[r²SCAN+rVV10] P42/mnm V8N (100) on Fd-3m Ge (100): shortest distance across = 2.42 Å, interface dipole = -0.338 eV
[r²SCAN+rVV10] Fm-3m NdSb (100) on Pm-3m BaSnO3 (100): shortest distance across = 2.37 Å, interface dipole = -0.115 eV
[r²SCAN+rVV10] I4/mmm In (110) on P21/c HfO2 (11-1), coincidence cell 2: shortest distance across = 2.18 Å, interface dipole = 0.0486 eV
[r²SCAN+rVV10] Pm-3m SrTiO3 (100) on P-43m Cu3TaS4 (100): shortest distance across = 1.83 Å
[r²SCAN+rVV10] Fm-3m Pt (111) on P63mc InN (0001)A: shortest distance across = 1.96 Å, interface dipole = 0.748 eV
[r²SCAN+rVV10] Im-3m K(110) on P63mc AlN(11-20): shortest distance across = 2.80 Å, interface dipole = -0.566 eV
[r²SCAN+rVV10] Fm-3m NaCl (100) on Fd-3m C (100): shortest distance across = 2.58 Å
[r²SCAN+rVV10] R-3c Zr3O (10-11) on Pbca ZnAs (001): shortest distance across = 2.53 Å, interface dipole = -1.15 eV
[r²SCAN+rVV10] P-3m1 NiTe2(0001) on P42/mnm SnO2(110), fit 3: shortest distance across = 2.16 Å, interface dipole = -1.25 eV
[r²SCAN+rVV10] Fm-3m TaN(100) on F-43m BN(110): shortest distance across = 2.01 Å, interface dipole = -2.45 eV
[r²SCAN+rVV10] Pm-3m HfRu (100) on P42/mnm SnO2 (110), coincidence cell 4: shortest distance across = 2.06 Å, interface dipole = -1.50 eV
[r²SCAN+rVV10] P-43m Cu3NbSe4 (100) on P-43m Cu3TaSe4 (100): shortest distance across = 2.43 Å
[r²SCAN+rVV10] P6/mmm TiB2 (0001) on P63mc AlN (0001)A: shortest distance across = 1.95 Å, interface dipole = -0.389 eV
[r²SCAN+rVV10] Fm-3m Cu (111) on Fm-3m Li2O (111): shortest distance across = 2.56 Å, interface dipole = 1.89 eV
[r²SCAN+rVV10] Im-3m Mo (100) on Fm-3m MgO (100): shortest distance across = 2.39 Å, interface dipole = 1.96 eV
[r²SCAN+rVV10] R-3m Bi (01-12) on Pmc21 AlGaN2 (100) [wurtzite (11-20)]: shortest distance across = 2.83 Å, interface dipole = -0.555 eV
[r²SCAN+rVV10] P63/mmc Ru(0001) on Fm-3m NaI(100): shortest distance across = 2.86 Å, interface dipole = 2.01 eV
[r²SCAN+rVV10] Fm-3m Au(111) on I41/amd GdVO4(110): shortest distance across = 2.42 Å, interface dipole = 0.328 eV
[r²SCAN+rVV10] I4/mmm TiAl3 (001) on Fm-3m MgO (100): shortest distance across = 1.99 Å, interface dipole = 2.01 eV
[r²SCAN+rVV10] Fm-3m KF (100) on Im-3 IrSb3 (110): shortest distance across = 2.14 Å
[r²SCAN+rVV10] P63/mmc Ti (0001) on Fm-3m Li3Sb (111): shortest distance across = 2.60 Å, interface dipole = 2.26 eV
[r²SCAN+rVV10] I4/mmm MoSi2 (001) on P42/mnm GeO2 (100), coincidence cell 2: shortest distance across = 1.69 Å, interface dipole = -0.923 eV
[r²SCAN+rVV10] P4/nmm PbClF (001) on Pm-3m SrZrO3 (100): shortest distance across = 2.80 Å, interface dipole = 1.84 eV
[r²SCAN+rVV10] C2/m Ni3Sn4(001) on Fm-3m NaCl(100), fit 2: shortest distance across = 2.74 Å, interface dipole = 1.03 eV